Calculated properties

compound  space group  case  method  calculated band-gap energy [eV]  expt.
Ca2N2Se  C2/c  -  OFR2  0.00  -
1T-NbSe2  -  shear strain of +3.6% between the [11-20] and [0001] directions  HSE06+D3(BJ)  0.00  unstrained NbSe2 (trigonal prismatic polymorph): band gap = 0 eV (a metal, no gap)
InGa2P3  Pmm2  -  WC  1.06  -
CsSnH2Br  Cm  -  HSE06  2.45  -
ZrSnO4  I41md  -  LDA  2.51  -
LaY2NC2  P-3m1  -1% biaxial strain in the (0001) plane  GGA-PBEsol  0.00  -
GaAlN2  Pmmn  -  MN12-SX  3.87  -
Zr2SiN  R-3m  at the lattice parameters of Zr2AlN  r²SCAN+rVV10  0.00  -
HfTaMo4  Cmmm  at the lattice parameters of TiTaMo4  HSE06  0.00  -
10H-SiC  P3m1  +1% biaxial strain in the (10-10) plane  HSE06  2.76  unstrained SiC (4H, P63mc): band gap = 3.3 eV (approximate)
BaAl2H2  P-3m1  on the lattice of BaGa2H2  mBEEF  0.00  -
MgCo  P4/mmm  -  LDA  0.00  -